{"formula": "rhombohedral U₂IrZn₃", "sg": "R3̄m, #166", "xc": "r2SCAN", "magnetic moment [μB per atom]": 0.00}